Computed values

Within r²SCAN, the (100) Tb₃Ru₂Ge₃ surface (Cmcm, orthorhombic) (Tb₃Ru₂Ge₃ termination above Tb₃Ru₂Ge₃) is found to have an outer atoms move out from slab middle (Ru) of -0.13 Å. the (10-11) Hf₃Al₄C₆ surface (R-3m, rhombohedral) (C termination above Hf and Al) was studied in r²SCAN, where its outer atoms move out from slab middle (C) equals -0.36 Å. Within r2SCAN+U, the (001) NaNiF₃ surface (Pnma, orthorhombic) (2 F termination above F) is found to have an outer atoms move out from slab middle (F) of -0.16 Å. the (001) Mn₂CoSn₃ surface (Cmmm, orthorhombic) (half a plane of Sn termination above Mn₂CoSn) was studied in r²SCAN, where its outer atoms move out from slab middle (Sn) equals -0.04 Å.